Compound & Symmetry & System & Method & Remark & Result \\
\hline
Cu2O(100) with 5.6 bridging OH per nm² (a model of copper's native oxide) & - & reaction C6H11* + H2O → C6H12O + H* at a full inhibitor layer of 3-hexyne (bound by hexyne + H* → C6H11*; 2.8 per nm²), 1.43 nm² cell, gas at 10 Pa & transition-state theory on r2SCAN+rVV10 & this method missed its lab check on layers' densities and losses; a higher saddle may lie on the way; with estimated vibrations & log10 of the net turnover frequency in s⁻¹ at 150 °C, neglecting competing reactions -17.0; log10 of the net turnover frequency in s⁻¹ at 250 °C, neglecting competing reactions -13.6; log10 of the net turnover frequency in s⁻¹ at 350 °C, neglecting competing reactions -11.3; log10 of the net turnover frequency in s⁻¹ at 450 °C, neglecting competing reactions -9.7 \\
three-step RuCl₄/SiCl₄/H₂ thermal ALD process for RuSi on Ru/Si-terminated RuSi(110) (CsCl structure) & - & doses: 10 Pa for 2 s then 100 Pa for 10 s then 100 Pa for 10 s, with 5 s purges & a mean-field microkinetic model on r2SCAN+rVV10//rev-vdW-DF2 (worse than guessing on published processes) & this model missed its lab check; growth from the precursor alone may be false; the precursor may be bound too weakly, as this method favours another spin; unlimited, CVD-like growth from an endless supply of gas, off the film's composition; the outcome rests on a by-product's vapour pressure, which is very unsure & net Ru growth per cycle at 400 °C 7.0 atoms/nm²; net Si growth per cycle at 400 °C 0.00 atoms/nm² \\
a-In–Ga–Zn–O with cation ratio In:Ga:Zn = 1:2:1 & - & O atom (bonded to 3 Ga and 1 Zn at 1.87 to 2.15 Å), defect-free, quenched sample 3 & DFT-r2SCAN & such values missed their lab check; a learned potential made the glass & ¹⁷O NMR quadrupolar coupling parameter C_Q 3.55 MHz; quadrupolar asymmetry 0.74 \\
CH$_{2}$C(O)CHNCHO adsorbed on the Cu (111) facet & - & - & rev-vdW-DF2 & - & net QTAIM charge on the adsorbate -1.21 e; adsorption-induced work function change at a coverage of one adsorbate per 0.9 nm² -0.41 eV; ω$_{max}$ of the adsorbate (harmonic) 3064 cm-1 \\
amorphous SiO2 with 4.1 OH per nm² & - & etch step (*O)2Si(OH)2 + HF(g) → (*O)SiF(OH)2 + *OH (HF breaking the Si-O back bond; once the site has reacted with 1 H2O), at the Si that starts bonded to O at 1.61, O at 1.63, O at 1.63 and O at 1.63 Å, whose 1.63 Å bond breaks, 1.45 nm² cell & transition-state theory on HSE06-D3(BJ)//r2SCAN+rVV10 with a ωB97M-V cluster correction & r2SCAN+rVV10 missed its lab check on barriers; one patch of a glass that a learned potential made; one site of one small amorphous model; the surface is metastable, as it has a lower form & log10 of the reaction rate per free site in s⁻¹ from the gas phase at 1 Torr and 25 °C -11.4; log10 of the reaction rate per free site in s⁻¹ from the gas phase at 1 Torr and 250 °C -5.7; log10 of the reaction rate per free site in s⁻¹ from the gas phase at 1 Torr and 600 °C -2.6; log10(k/s⁻¹) for barrier crossing from the adsorbed state at 25 °C -10.3; log10(k/s⁻¹) for barrier crossing from the adsorbed state at 250 °C -0.8; log10(k/s⁻¹) for barrier crossing from the adsorbed state at 600 °C 4.2 \\
monoclinic gallia & - & (H$_\text{i}$–C$_\text{O}$) defect complex, charge 0, spin 1/2, on the O site with 3 Ga at a mean 1.91 Å, about Cs symmetry, nucleus: O with 4 Ga at 1.87 to 2.09 Å, 2.87 Å from the atom with the most spin, mean of 2 alike & DFT-HSE06 & this charge is never the stable one & ¹⁷O isotropic hyperfine coupling constant -8.78 MHz; ¹⁷O anisotropic hfi parameter (A∥ − a)/2 -4.90 MHz; C$_{Q}$(¹⁷O) -2.58 MHz; η$_{EFG}$ 0.09; local spin population from Voronoi analysis 0.026 electrons; s-orbital spin population in the atom's PAW sphere 0.001 electrons \\
splitting of Co(CH$_{2}$CHCH$_{2}$)(CO)$_{3}$* into Co(CH$_{2}$CHCH$_{2}$)(CO)$_{2}$* and CO* on the CoSi$_{2}$(111) surface with silicon as the outermost layer & - & - & harmonic transition-state theory on optB88-vdW//rev-vdW-DF2 & the same calculation in rev-vdW-DF2 missed its lab check on barriers; an adsorbed state has a lower form, perhaps behind a barrier & log10 of the rate constant of the forward reaction in s⁻¹ at 200 °C 6.7; log10 of the rate constant of the forward reaction in s⁻¹ at 300 °C 7.4; log10 of the rate constant of the forward reaction in s⁻¹ at 400 °C 7.9 \\
wurtzite Al0.75Sc0.25N with C on 4.17% of the anion sites and O on 4.17% of the anion sites & - & stress-free, one quasi-random Al36Sc12C2N44O2 cell, single domain & DFT-HSE06 & not checked against measurements & e33 piezoelectric coefficient 2.52 C m⁻²; e31 piezoelectric coefficient -0.80 C m⁻²; e15 piezoelectric coefficient -0.24 C m⁻²; effective piezoelectric stress coefficient e$_{31}$,f of a clamped film -2.17 C m⁻² \\
gaseous IrH3 & - & name: iridium trihydride & ωB97X-D3(BJ) & - & central atom–ligand distance d(Ir–H) 1.534 Å; H-Ir-H bond angle 90 ° \\
zincblende SiGe & F$\bar{4}$3m, no. 216 & vanadium interstitial defect, an ordered alloy, net spin 4 μB at charge +1 and 3 μB at charge 0, in a metastable form at charge 0 & DD-r2SCAN & a lower electronic state was found & generalised configuration coordinate offset ΔQ between the +1 and 0 charge states 1.10 amu^½ Å; largest atomic displacement between the +1 and 0 charge states 0.06 Å \\
elemental silicon (Si) & P6$_{3}$/mmc, no. 194 & substitutional As on the Si site at the I3 (T2) (0001) stacking fault, charge +1, relative to its site in the bulk & HSE06 on r2SCAN geometries (VASP) & not checked against measurements & segregation energy in a hexagonally stacked layer 1.2 Å from the fault centre -0.021 eV; E$_{seg}$ (cubic stacking, 2.0 Å from the fault midplane) 0.007 eV \\
gas-phase reaction Lu(NEt2)3 → LuH(NEt2)2 + EtN=CHMe & - & - & ωB97M-V//PBE0-D3(BJ) & not checked against measurements; the saddle lies below the separated products & Δ‡H at 298 K (one step) 81.6 kJ mol⁻¹; single-step barrier height in Gibbs free energy at 298 K and 1 bar 84 kJ mol⁻¹; single-step barrier height in Gibbs free energy at 500 K and 1 bar 85 kJ mol⁻¹; single-step barrier height in Gibbs free energy at 700 K and 1 bar 86 kJ mol⁻¹ \\
Zr-site Rh in amorphous ZrB$_{2}$ & - & mean over sites & DFT-r2SCAN & not checked against measurements; a learned potential made the glass; sites were chosen for an easy hop of the host's atom & vacancy exchange barrier with a neighboring Zr vacancy 1.25 eV \\
substitutional fluorine impurity (F_O) in an amorphous oxide of Ga and Zn in the atomic ratio 1:5 & - & at an O site originally bonded to Zn at 1.89 Å, Zn at 1.94 Å, Zn at 1.96 Å, Zn at 2.19 Å, Fermi level at the conduction band minimum, against ½F2 and ½O2 & DD-PBE0 & a learned potential made the glass; not checked against measurements; one site in one model & formation energy in charge state +1 -0.34 eV \\
hydroxylated rutile SnO$_{2}$(110) (4.7 terminal OH nm⁻², 4.7 bridging OH nm⁻²) & - & reaction OH* + CF3COOH → O2CCF3* + H2O (surface group's replacement), 1.29 nm² cell & HSE06-D3(BJ)//r2SCAN+rVV10 & not checked against measurements; sensitive to the slab's thickness & adsorption energy before reaction, E(adsorbed) − E(separated) -0.84 eV; reaction energy ΔE, separated reactants → separated products -0.15 eV; reaction energy from separated reactants to separated products, best site found -0.41 eV; reaction energy excluding product desorption (separated reactants to adsorbed products) -0.76 eV; product desorption energy 0.61 eV \\
AlMeCl2 adsorbed on bare Rh(111) & - & coverage 1.01 per nm², intact & vdW-DF2 & the same calculation in r2SCAN+rVV10 missed its lab check; counts from the monomer, though the vapour can be largely dimers & binding energy to the surface (negative if bound) -1.07 eV \\
a-In–Ga–Zn–O with cation ratio In:Ga:Zn = 3:1:2 & - & defect-free, quenched sample 3 & LAK ΔSCF on r2SCAN geometries & such values missed their lab check; a learned potential made the glass & Δ(ΔBE) vs. crystalline In$_{2}$O$_{3}$ (mean O 1s BE minus mean In 3d BE) 0.06 eV; Δ(ΔBE) vs. crystalline β-Ga$_{2}$O$_{3}$ (mean O 1s BE minus mean Ga 2p BE) -0.37 eV; Δ(ΔBE) vs. crystalline ZnO (mean O 1s BE minus mean Zn 2p BE) -0.46 eV \\
hydroxylated monoclinic ZrO2(-111), with 4.5 bridging OH per nm² & - & reaction O-H* + Ru(tmm)(CO)3 → O-Ru(CO)3(tmm·H)* (Ru(tmm)(CO)3 = tricarbonyl(trimethylenemethane)ruthenium) at a full inhibitor layer of aniline (bound by aniline + OH* → C6H6N* + H2O; 2.3 per nm²), 1.33 nm² cell, gas at 10 Pa & transition-state theory on HSE06-D3(BJ)//r2SCAN+rVV10 & not checked against measurements; from a constrained structure, not a true saddle; the product can fall back, so it assumes a further step that takes 1 s; the true top may be higher; with estimated vibrations & log10 of the net turnover frequency in s⁻¹ at 150 °C, neglecting competing reactions -14.7; log10 of the net turnover frequency in s⁻¹ at 250 °C, neglecting competing reactions -14.4; log10 of the net turnover frequency in s⁻¹ at 350 °C, neglecting competing reactions -14.3 \\
w-AlN with mutually compensating cation and nitrogen vacancies (4.17% and 4.17% of the respective sublattices) & - & stress-free, Al46N46 cell & DFT-PBEsol & - & open-circuit longitudinal sound velocity along the c axis 9.97 km/s \\
Ti on W's site in free-standing monolayer 2H-WS2 & - & - & r2SCAN+rVV10+SOC & depends on the cell's size; such values missed their lab check & donor level (0/+) above E$_{v}$ -0.20 eV; donor level (0/+) below E$_{c}$ 1.91 eV; defect level ε(+1/0) with respect to the vacuum level -5.93 eV \\
gas-phase dissociative electron attachment e⁻ + In(allyl)Me → InMe + allyl⁻ & - & - & CCSD(T)//ωB97X-D3(BJ) & not checked against measurements & thermochemical threshold E$_{th}$(0 K) 0.03 eV \\
Ru2Si & Pnma & - & RPBE + Boltzmann transport & the same calculation in r2SCAN missed its lab check; the mean free path is too short for Boltzmann transport to be reliable & ρ$_{ph}$ along the a axis at 373 K 78.4 μΩ-cm; ρ$_{b}$(373 K), phonon-limited 37.3 μΩ-cm; electrical resistivity due to phonon scattering at 373 K, current along c 66.7 μΩ-cm; direction-averaged phonon-limited resistivity at 373 K 55.0 μΩ-cm \\
SnCl$_{4}$ on clean anatase TiO$_{2}$(101) & - & coverage 0.86 per nm², intact & HSE06-D3//r2SCAN+rVV10 & not checked against measurements & binding energy to the surface (negative if bound) -1.72 eV \\
perovskite SrTiO3 with 2 N for O and 1 O vacancy in 8 formula units & - & lowest arrangement found, stress-free, space group Pm & DD-PBE0 on r2SCAN+rVV10 geometries & not checked against measurements & calculated bandgap energy 2.68 eV \\